First-principles data

Compound; Space group; Case; Method; Remark; Result
Mo4STe9Zr; No. 8; -; LDA; doubtful: it includes the strain energy of another functional's geometry; formation energy per atom -0.36 eV per atom
N2PbSiV4; No. 10; -; PBEsol+DMFT; -; "largest long-lived d-shell local moment in the paramagnetic state 0.352 μB; largest instantaneous d-shell magnetic moment 1.862 μB; quasiparticle mass enhancement 1.364"
N2SeSn4Te; No. 187; -; MS1; -; formation energy per atom 0.36 eV per atom
Mg2NbSb3; No. 63; -; r²SCAN; -; formation energy per atom -0.13 eV per atom
CrVTiN3; P3m1; -; GGA-PBEsol; not the ground state; V/N 8.7 Å^3/atom
Ag3Cu3Pt; No. 63; (100) biaxial strain, ε = -0.5%; GGA-PBEsol; -; "mean density of states in a window of roughly ±0.4 eV centred on EF 0.294 states/eV per atom; strain energy per atom 0.446 meV/atom; ⟨σ∥⟩ (tension positive) -0.958 GPa"
Ti2Mn3Au; P63/mmc; -; GGA-PBEsol; -; lowest Γ-point phonon frequency excluding acoustic modes (imaginary reported as negative) 71.07 1/cm
CrO8RbS2; No. 147; -; PBEsol+SOC; -; "largest on-site spin moment 2.770 μB; maximum absolute site-resolved orbital moment m_orb 0.040 μB"